According to r2SCAN, Rb2H2S (space group I4/mmm, No. 139) has a mean electron effective mass of 0.51 electron masses. At the LDA level, CsRb2KS2 (space group P-4m2) shows a mean electron effective mass of 0.33 electron masses.